Calculated properties

compound, space group, theory, remark, energy of mixing from GeSiO4 and SnSiO4 in the C2221 structure [meV/atom]
SnGeSi2O8, C2, r²SCAN, doubtful: it includes the strain energy of another functional's geometry, 0.767